wolframite-type scandium tantalate, (010) facet, against: SiC by band alignment (HSE06, as a correction to r2SCAN) => barrier for electrons from cubic SiC by HSE06 2.06 eV, barrier for holes from cubic SiC by HSE06 1.55 eV, limiting barrier from cubic SiC by HSE06 1.55 eV
trigonal SrTa2O6 (strontium metatantalate) [P-31m, No. 162], (0001) facet, against: SiC by band alignment (HSE06, as a correction to r2SCAN) => barrier for electrons from cubic SiC by HSE06 4.50 eV, barrier for holes from cubic SiC by HSE06 -0.63 eV, limiting barrier from cubic SiC by HSE06 -0.63 eV
orthorhombic GdGaO3 (gadolinium orthogallate) [Pnma, No. 62], (010) facet, against: SiC by band alignment (HSE06, as a correction to r2SCAN) (remark: about 0.8 eV more on a face of like energy) => barrier for electrons from cubic SiC by HSE06 2.32 eV
monoclinic Ca2LaGa3ZrSi2O14 [C2, No. 5], (100) facet, against: SiC by band alignment (HSE06, as a correction to r2SCAN) => barrier for electrons from cubic SiC by HSE06 1.93 eV, barrier for holes from cubic SiC by HSE06 1.75 eV, limiting barrier from cubic SiC by HSE06 at the most stable face 1.75 eV
rhombohedral lanthanum aluminate [R-3c, No. 167], (11-20) facet by band alignment (HSE06, as a correction to r2SCAN) (remark: about 1.3 eV more on a face of like energy) => barrier for electrons from cubic SiC by HSE06 2.31 eV
monoclinic NdY2Ta3O12 [C2/c, No. 15], (010) facet, against: SiC by band alignment (HSE06, as a correction to r2SCAN) (remark: 4f levels left out) => barrier for electrons from cubic SiC by HSE06 1.58 eV, barrier for holes from cubic SiC by HSE06 1.88 eV, limiting barrier from cubic SiC by HSE06 at the most stable face 1.58 eV
monoclinic YSc3O6 [P21/m, No. 11], (30-1) facet by band alignment (HSE06, as a correction to r2SCAN) => barrier for electrons from cubic SiC by HSE06 1.22 eV, barrier for holes from cubic SiC by HSE06 0.82 eV, limiting barrier from cubic SiC by HSE06 at the most stable face 0.82 eV
H-type lanthanum disilicate, (001) facet, against: SiC by band alignment (HSE06, as a correction to r2SCAN) (remark: from the mean of two faces 0.5 eV apart; about 0.9 eV less on a face of like energy) => barrier for electrons from cubic SiC by HSE06 3.93 eV
rhombohedral NdSc(BO3)2 [R-3, No. 148], (01-12) facet, against: SiC by band alignment (HSE06, as a correction to r2SCAN) (remark: 4f levels left out) => barrier for electrons from cubic SiC by HSE06 2.02 eV, barrier for holes from cubic SiC by HSE06 2.22 eV, limiting barrier from cubic SiC by HSE06 at the most stable face 2.02 eV